Computed values

Crystal & Space group & System & expt. & Theory & Remark & Bulk modulus [GPa] \\
\hline
tetragonal Au3Mg & No. 139 & - & - & HSE06 & - & 120 \\
Pb7S5Se2 & R-3m & - & - & PET-OMat-S (machine-learned potential) & - & 48 \\
monoclinic HfZrW4Mo2C6 & No. 6 & - & - & PET-OMat-S (machine-learned potential) & - & 287 \\
CrAg3 & I4/mmm & - & - & PBEsol & - & 116 \\
cubic BeTiIrAl & No. 216 & - & - & PBEsol & - & 190 \\
tetragonal Zr2Sn2FeCo & No. 90 & - & - & PET-OMat-S (machine-learned potential) & - & 110 \\
trigonal CsTlHg2Sb2 & No. 164 & - & - & vdW-DF2 & - & 18 \\
tetragonal UNiP2 & No. 129 & - & - & PET-OMat-S (machine-learned potential) & - & 135 \\
ScTi3Bi2P2 & P-3m1 & P3m1 order with 2% unlike pairs & - & PBEsol & - & 104 \\
Fe3MnNi8 & C2/m & - & - & MACE-MPA-0 (machine-learned potential) & - & 190 \\
monoclinic Mo6C5 & No. 12 & on the lattice of Nb6C5 & - & SevenNet-l3i5 (machine-learned potential) & - & 138 \\
orthorhombic BaAg2ZnSi & No. 44 & - & - & PET-MAD-S 1.6 (machine-learned potential) & - & 53 \\
rhombohedral Pd3Tl2SeS & No. 160 & - & - & PBEsol & - & 68 \\
monoclinic Pb2BiTaO6 & No. 12 & - & - & MACE-MPA-0+D3(BJ) (machine-learned potential) & - & 129 \\
Cs2K3AuO2Te & P-4m2 & - & - & SevenNet-0 (machine-learned potential) & - & 17 \\
hexagonal Cs2AgAuTe2 & No. 187 & - & - & vdW-DF3-opt1 & - & 30 \\
La4RuAg3 & Pmm2 & - & - & r2SCAN & - & 54 \\
VGe2 & Pnma & - & - & PBEsol & - & 142 \\
AgCd2AlS4 & Aem2 & - & - & SevenNet-0 (machine-learned potential) & - & 53 \\
tetragonal Y2Hf3ScRh6 & No. 107 & - & - & PET-OMat-S (machine-learned potential) & - & 137 \\
IrMgIn3 & Pm-3m & - & - & PET-OMat-S (machine-learned potential) & - & 57 \\
rhombohedral Cd8SeTe7 & No. 160 & - & - & MACE-MPA-0 (machine-learned potential) & - & 34 \\
cubic stannic oxide & No. 227 & - & SnO2 (P42/mnm): bulk modulus = 205 GPa & SevenNet-l3i5 (machine-learned potential) & - & 82 \\
Mn3FePt4 & P4/mmm & - & - & PBEsol & not the ground state & 178 \\
monoclinic Mg2ZrCrN4 & No. 10 & - & - & PET-OMat-S (machine-learned potential) & - & 177 \\
rhombohedral Mn3Si2 & No. 166 & - & - & SevenNet-l3i5 (machine-learned potential) & - & 173 \\
orthorhombic Nb3Cu & No. 65 & - & - & PBEsol & - & 176 \\
Ti2Co3Ga & R-3m & - & - & MACE-MPA-0 (machine-learned potential) & - & 180 \\
Sc4Pd4Cu4Ga2AlIn & I-42m & - & - & PET-OMAD-S (machine-learned potential) & - & 117 \\
Mg2C & Fm-3m & - & bulk modulus = 87 GPa (cubic) & optB86b-vdW & - & 95 \\
VCrB4 & Pmma & - & - & MACE-MPA-0 (machine-learned potential) & - & 280 \\
trigonal BaZrPd2Sb2 & No. 164 & - & - & MACE-MPA-0 (machine-learned potential) & - & 57 \\